| Compound | Method | Remark | Result |
|---|---|---|---|
| NaI (100) (Fm-3m) on a FeSi (100) (P2₁3) substrate | r2SCAN+rVV10 | - | interface separation energy 0.862 J m-2; closest atomic contact across the interface 2.67 angstrom; interface dipole Δ -0.892 eV |
| P63/mmc Zr(0001) on I4/mmm Gd2BiO2(001) | r2SCAN+rVV10 | - | interface separation energy 3.07 J m-2; closest atomic contact across the interface 2.87 angstrom; Φ(Zr) − Φ(Gd₂BiO₂) -0.316 eV |
| Cu (100) (Fm-3m) on a Si₂N₂O (110) (Cmc2₁) substrate | r2SCAN+rVV10 | this method failed a lab check: work of separation | interface separation energy 1.93 J m-2 |
| P3121 AlAsO4(0001) on P-3m1 ZrSe2(0001) | r2SCAN+rVV10 | - | interface separation energy 0.299 J m-2; closest atomic contact across the interface 2.57 angstrom; interface dipole Δ 0.668 eV |
| Fm-3m SnF3(100) on P213 FeSi(100) | r2SCAN+rVV10 | - | interface separation energy 0.598 J m-2; closest atomic contact across the interface 1.96 angstrom; interface dipole Δ 1.01 eV |
| GaAs (110) (F-43m) on a ZnAl₂O₄ (110) (Fd-3m) substrate | r2SCAN+rVV10 | - | interface separation energy 1.19 J m-2; closest atomic contact across the interface 1.93 angstrom; interface dipole Δ 0.0813 eV |
| Zr₅Te₄ (110) (I4/m) on a GaN (11-20) (P6₃mc) substrate | r2SCAN+rVV10 | this method failed a lab check: work of separation | interface separation energy 1.35 J m-2 |
| CdSe (10-10) (P6₃mc) on a Zn₂SiO₄ (21-31) (R-3) substrate | r2SCAN+rVV10 | - | interface separation energy 0.872 J m-2; closest atomic contact across the interface 2.17 angstrom; interface dipole Δ -0.603 eV |
| R-3m ScAlCO(01-12) on P42/nmc HfO2(101) | r2SCAN+rVV10 | - | interface separation energy 1.03 J m-2; closest atomic contact across the interface 1.81 angstrom; interface dipole Δ -0.584 eV |
| SnS (100) (Pnma) on a GaAs (110) (F-43m) substrate | r2SCAN+rVV10 | - | interface separation energy 0.340 J m-2; closest atomic contact across the interface 3.28 angstrom; interface dipole Δ -0.327 eV |
| InF₃ (01-12) (R-3c) on an AlF₃ (10-11) (R-3c) substrate | r2SCAN+rVV10 | - | interface separation energy 1.14 J m-2; closest atomic contact across the interface 1.73 angstrom; interface dipole Δ -2.53 eV |
| MgO (100) (Fm-3m) on a LiNbO₂ (0001) (P6₃/mmc) substrate | r2SCAN+rVV10 | - | interface separation energy 0.847 J m-2; closest atomic contact across the interface 1.83 angstrom; interface dipole Δ 0.570 eV |